Calculations on Ga$_2$SnGeSe$_2$ (Cm) with rVV10 yield a volume of 27.6 Å^3/atom.